DFT results

## one F atom replacing one O atom in a-InGaZnO<sub>4</sub>, at an O site originally bonded to Ga at 1.83 Å, Ga at 1.85 Å, Zn at 1.96 Å
HISS results
remark: a learned potential made the glass; not checked against measurements; one site in one model; includes a lasting rearrangement of the glass
Fermi level, counted upwards from the conduction band minimum, at which the ion takes two electrons and parts into a neutral O vacancy and a distant ion (charge +1): -0.05 eV